Computed values

Formula & Case & Theory & Remark & Result \\
\hline
F-covered α-cristobalite SiO2(101), 4.9 F per nm² & ligand transfer F* + Hacac → acac* + HF, which hands acac to a top Si atom (originally bonded to 3 O and 1 F), 1.63 nm² cell & RPBE//r²SCAN+rVV10 & r2SCAN+rVV10 missed its lab check on barriers & E(TS) − E(adsorbed state) 1.37 eV; TS energy relative to separated reactants 1.58 eV; reverse activation energy from the adsorbed products 0.51 eV \\
β-Si3N4(0001) with 6.0 NH2 and 6.0 NH per nm² & reaction N-SiH2Cl* + N2H4 → N-SiH2(NHNH2)* + HCl (co-reactant's ligand exchange; following N-H* + SiH2Cl2 → N-SiH2Cl* + HCl; the grafted Si is bonded to one NH of the surface), 1.50 nm² cell & r²SCAN+rVV10 & this method missed its lab check on barriers & barrier height referenced to the adsorbed state 0.48 eV; transition state energy with respect to the isolated reactants 0.01 eV \\
otherwise H-terminated Si(001)-(2×1) & reaction H2S(g) → SH* + H* (dissociative adsorption) at the two atoms of one dimer (bare Si and bare Si), 2.36 nm² cell & HSE06-D3(BJ)//r²SCAN+rVV10 & r2SCAN+rVV10 missed its lab check on barriers & barrier height referenced to the adsorbed state 0.08 eV; transition state energy with respect to the isolated reactants -0.74 eV; backward barrier from an intermediate 2.04 eV \\
Ge(111), with one Cl on each top Ge atom & etch step (*Ge)3GeCl + MeOH(g) → (*Ge)3Ge(OCH3) + HCl(g) (MeOH replacing Cl), 1.25 nm² cell & HSE06-D3(BJ)//r²SCAN+rVV10 with a CCSD(T) cluster correction & r2SCAN+rVV10 missed its lab check on barriers & E_act (adsorbed reactants → TS) 1.28 eV; barrier height relative to the separated reactants 1.09 eV; reverse activation energy relative to the adsorbed products 0.87 eV; overall energy barrier (largest increase from any state to a subsequent one, including desorption) 1.28 eV \\
bare α-Al2O3(1-102) & etch step HF(g) → F (on 1 Al) + H (on 1 O) (HF splitting its H-F bond, starting over Al and O), 1.22 nm² cell & r²SCAN+rVV10 & not checked against measurements; no saddle was found & activation energy barrier with the start of the path taken as zero 0.00 eV \\
a-SiBCN (8 at.% H, Si28B24N54C8H10 supercell) & reaction Si-C + H2 → Si-H + H-C of one molecule with one Si-C bond, at one 1.82 Å bond picked for a low transition state, with the attacked Si bonded to 3 N and 1 C, and the leaving C to 1 B and 2 Si at angles of 106° and 133° to the bond & PBE0-D3(BJ) on r²SCAN+rVV10 geometries & barely checked against measurements; the glass is a bond-switching model; other bonds change too; this glass's gap and easiest reactions may be those of defects; probably about 0.2 eV too low, to judge by coupled cluster on molecules; the attacked bond doesn't fully break & transition-state energy above the molecule's lowest state beside the bond 1.56 eV \\
bare Mo(110) & reaction Mo(PhEt)2 → Mo(PhEt)* + PhEt* (Mo(PhEt)2 = bis(ethylbenzene)molybdenum) at a full inhibitor layer of butanethiol (bound by BuSH → C4H9S* + ½ H2; 5.9 per nm²), less one molecule per cell,, 1.54 nm² cell & r²SCAN+rVV10 & not checked against measurements; from a constrained structure, not a true saddle; the inhibitors move aside, over an unknown barrier & surface reaction barrier starting from the adsorbed state 8.75 eV \\
(2×1)-reconstructed Si0.5Ge0.5(100) surface with each dimer atom terminated by one hydrogen atom & etch step (*Ge)2(*GeH)SiH + HF(g) → (*Ge)(*GeH)SiHF + *GeH (HF breaking the Si-Ge back bond), at the Si that starts bonded to H at 1.49, Ge at 2.38, Ge at 2.39 and Ge at 2.45 Å, whose 2.39 Å bond breaks, 1.22 nm² cell & HSE06-D3(BJ)//r²SCAN+rVV10 & r2SCAN+rVV10 missed its lab check on barriers; one random arrangement of the alloy & E_act (adsorbed reactants → TS) 1.70 eV; barrier height relative to the separated reactants 1.51 eV; backward activation energy Ea,b 1.82 eV; largest energy rise from any state to a later one on the reaction profile (overall barrier) 1.70 eV \\
H-passivated 4H-SiC(0001) surface with bilayer steps & reaction NH2(g) + H* → NH3(g) (abstraction by a radical) at a surface C atom at a step's edge, 2.62 nm² cell & ωB97M-V//r²SCAN+rVV10 & r2SCAN+rVV10 missed its lab check on barriers & barrier height referenced to the adsorbed state 0.51 eV; transition state energy with respect to the isolated reactants 0.27 eV; reverse activation energy from the adsorbed products 0.85 eV; overall energy barrier including desorption (largest rise from any state to a later one) 0.51 eV \\
amorphous HfO2 surface bearing 6.7 OH groups per nm² & reaction FC6H4NH2 → FC6H4NH2* (which only swaps a proton with the surface), 1.19 nm² cell & r²SCAN+rVV10 & this method missed its lab check on barriers; a lower path may exist; one patch of a glass that a learned potential made; the saddle may be that of another motion; the step only swaps a proton, and leaves the molecule whole & surface reaction barrier starting from the adsorbed state 1.17 eV; TS energy relative to separated reactants -0.25 eV \\
(111) face of TiN with a complete fluorine adlayer in the bulk-continuation nitrogen sites & reaction F* + H2 → H* + HF, 0.93 nm² cell & RPBE//r²SCAN+rVV10 & r2SCAN+rVV10 missed its lab check on barriers & surface reaction barrier starting from the adsorbed state 2.01 eV; TS energy relative to separated reactants 2.02 eV \\